Simulation summary

HSE predicts that BiMg2VO6 (Cmcm, orthorhombic) has a magnetic moment of 0.00 μB per atom.
r²SCAN gives dinickel orthosilicate (Fd-3m, cubic) a magnetic moment of 0.00 μB per atom.
HSE predicts that silver indium molybdate (C2/c, monoclinic) has a magnetic moment of 0.00 μB per atom.
r²SCAN gives B2 ScPt (Pm-3m) a magnetic moment of 0.00 μB per atom.
r²SCAN predicts that Ca2Cu17 (R-3m, rhombohedral) has a magnetic moment of 0.00 μB per atom.
HSE06+D3 gives Dy3Al5O12 (Ia-3d, cubic) (remark: 4f moments left out) a magnetic moment of 0.00 μB per atom.
r2SCAN+rVV10 predicts that Cu2CdGeTe3S (Cm, monoclinic) has a magnetic moment of 0.00 μB per atom.
r²SCAN gives Hf3TiC4 (P4/mmm) a magnetic moment of 0.00 μB per atom.
r²SCAN predicts that ScHf3N2 (P-3m1) has a magnetic moment of 0.00 μB per atom.
r2SCAN+rVV10 gives Ca2LaN (P4/nmm, tetragonal) (remark: the magnetic order is undecided) a magnetic moment of 0.13 μB per atom.
r2SCAN+U gives Y7Mn8ScTe8O48 (P-1) (remark: the magnetic order is undecided) a magnetic moment of 0.00 μB per atom.
r²SCAN gives Pb8Zr5Ti3O24 (Pm) a magnetic moment of 0.00 μB per atom.
r²SCAN gives Ca2MgAg3 (P2_1/m, monoclinic) a magnetic moment of 0.00 μB per atom.
r²SCAN gives perovskite caesium cadmium fluoride a magnetic moment of 0.00 μB per atom.
r²SCAN gives ScCoGe2 (Pbam, orthorhombic) a magnetic moment of 0.05 μB per atom.
r²SCAN predicts that Pb2Cu(BO3)2 (P2_1/c, monoclinic) (remark: the magnetic order is undecided) has a magnetic moment of 0.09 μB per atom.